Simulation summary

ThB12 (thorium dodecaboride) (Fm-3m, cubic), at p = 5 GPa by r2SCAN => density of states within about 0.4 eV of the Fermi level 0.121 states/eV per atom
MoAl5 (P6_322, hexagonal) by WC => density of states within about 0.4 eV of the Fermi level 0.192 states/eV per atom
Ta2TiCN2 (Cm, monoclinic) by vdW-DF => density of states within about 0.4 eV of the Fermi level 0.416 states/eV per atom
HfTi2VO8 (Cmmm, orthorhombic) by PBEsol (remark: doubtful) => density of states within about 0.4 eV of the Fermi level 0.275 states/eV per atom, spin polarisation near the Fermi level 90.32 %
SrIrCd4 (Pmma, orthorhombic) by optB88-vdW => density of states within about 0.4 eV of the Fermi level 0.439 states/eV per atom
MnFe2Pt4Ni5 (P4mm, tetragonal), uniaxially strained by +1.5% along [001] by PBEsol => density of states within about 0.4 eV of the Fermi level 0.898 states/eV per atom, spin polarisation near the Fermi level -33.63 %, largest spin moment on one atom 3.445 μB, energy relative to the unstrained cell 1.475 meV/atom, uniaxial stress, positive in tension 2.615 GPa
AuCu2Sn3 (Cm, monoclinic), (001) plane strained biaxially by +1.5% by r²SCAN+D3(BJ) => density of states within about 0.4 eV of the Fermi level 0.343 states/eV per atom, energy relative to the unstrained cell 3.647 meV/atom, mean in-plane stress, positive in tension 2.007 GPa
ZrTaSi4 (C2/m, monoclinic) by LAK => density of states within about 0.4 eV of the Fermi level 0.359 states/eV per atom
Mo3ReS8 (Pmm2, orthorhombic), uniaxially strained by +3% along [100] by PBE+D3(BJ) (remark: doubtful) => density of states within about 0.4 eV of the Fermi level 0.271 states/eV per atom
Ge4S3SeTe4 (P3m1, trigonal) by PBE => density of states within about 0.4 eV of the Fermi level 0.610 states/eV per atom
HfTi3Si4 (P2_1/m, monoclinic) by PBEsol => density of states within about 0.4 eV of the Fermi level 0.392 states/eV per atom
Nb4S5Se3 (P3m1, trigonal), +3% biaxial strain parallel to (0001), zero out-of-plane strain by r²SCAN+D3(BJ) (remark: doubtful) => density of states within about 0.4 eV of the Fermi level 0.698 states/eV per atom
Pt3Ir5Si4 (P3m1, trigonal) by PBE => density of states within about 0.4 eV of the Fermi level 0.495 states/eV per atom
Mg10TlIn (C2), -3.6% biaxial strain in the (001) plane, other dimensions held by r2SCAN => density of states within about 0.4 eV of the Fermi level 0.343 states/eV per atom, mean in-plane stress, positive in tension -4.236 GPa
Hf5NbN6 (C2/m, monoclinic), uniaxially strained by -1% along [100] by PBEsol => density of states within about 0.4 eV of the Fermi level 0.313 states/eV per atom, energy relative to the unstrained cell 1.522 meV/atom, uniaxial stress, positive in tension -4.399 GPa
Mg10GaAs (Amm2) by PBEsol (remark: doubtful) => density of states within about 0.4 eV of the Fermi level 0.369 states/eV per atom
L12 triiron aluminide (Pm-3m, cubic), ISPIN = 1 by AM05 => density of states within about 0.4 eV of the Fermi level 2.232 states/eV per atom
WTi3O8 (C2/m, monoclinic) by r2SCAN (remark: doubtful: the average over energy may be far from the value at the Fermi level itself, and can even change the other way) => density of states within about 0.4 eV of the Fermi level 0.375 states/eV per atom, spin polarisation near the Fermi level 58.79 %
TaNbN2 (P-6, hexagonal), (0001) plane strained biaxially by -1.5% by PBEsol => density of states within about 0.4 eV of the Fermi level 0.128 states/eV per atom, energy relative to the unstrained cell 10.98 meV/atom, mean in-plane stress, positive in tension -10.29 GPa
RuCo4Si10 (R-3m), +1.5% uniaxial strain along [0001] by PBE => density of states within about 0.4 eV of the Fermi level 0.364 states/eV per atom, energy relative to the unstrained cell 1.580 meV/atom, uniaxial stress, positive in tension 2.581 GPa
Se (selenium) (Pmma, orthorhombic) by PBEsol => density of states within about 0.4 eV of the Fermi level 0.491 states/eV per atom
GdErV2O8 (I-4m2, tetragonal) by PBE (remark: doubtful: the run may have ended in a false, metastable or unconverged electronic or spin state) => density of states within about 0.4 eV of the Fermi level 0.376 states/eV per atom, spin polarisation near the Fermi level -99.92 %
Ta3NbN4 (Pmm2, orthorhombic) by r2SCAN => density of states within about 0.4 eV of the Fermi level 0.148 states/eV per atom, energy relative to the Imm2 order 0.171 meV/atom
W2Mo5CrN8 (Pm), -1% uniaxial strain along [010] by PBEsol => density of states within about 0.4 eV of the Fermi level 0.433 states/eV per atom, energy relative to the unstrained cell 1.706 meV/atom, uniaxial stress, positive in tension -5.735 GPa
Mn6Pt5Co (Pmmm, orthorhombic) by PBE => density of states within about 0.4 eV of the Fermi level 0.583 states/eV per atom, spin polarisation near the Fermi level 2.76 %, largest spin moment on one atom 3.840 μB
Zr4S5SeTe2 (P3m1, trigonal), at p = 2 GPa by PBE+D3(BJ) => density of states within about 0.4 eV of the Fermi level 0.489 states/eV per atom
AlV2O4 (Fd-3m), started as Fd-3m by PBEsol => density of states within about 0.4 eV of the Fermi level 0.615 states/eV per atom, spin polarisation near the Fermi level 3.30 %, largest spin moment on one atom 0.397 μB
MoC (molybdenum monocarbide) (P6_3/mmc, hexagonal) by vdW-DF (remark: doubtful: the average over energy may be far from the value at the Fermi level itself, and can even change the other way) => density of states within about 0.4 eV of the Fermi level 0.374 states/eV per atom
TaW3Mo2N6 (P3m1, trigonal) by WC => density of states within about 0.4 eV of the Fermi level 0.504 states/eV per atom
Hf3Ti2MoN6 (Pm, monoclinic) by PBEsol => density of states within about 0.4 eV of the Fermi level 0.370 states/eV per atom
Mo3VSe8 (Pmm2, orthorhombic), applied [001]–[010] shear of +1.5% by PBE+D3(BJ) => density of states within about 0.4 eV of the Fermi level 0.284 states/eV per atom, energy relative to the unstrained cell 0.289 meV/atom, shear stress 0.315 GPa
NbO2 (niobium dioxide) (C2/m, monoclinic), (001) plane strained biaxially by +2.25% by PBEsol (remark: doubtful: the average over energy may be far from the value at the Fermi level itself, and can even change the other way) => density of states within about 0.4 eV of the Fermi level 0.314 states/eV per atom